First-principles data

1. zinc-blende gallium phosphide, Co<sub>Ga</sub>: r2SCAN nearest-neighbour Co–P distance, charge state -2 2.23 Å, off-centre displacement of the Co atom at charge -2 0.11 Å